DFT results

Hf2Ru5ZnB2 [P4/mbm] / r²SCAN / N(EF) 0.69 per eV per atom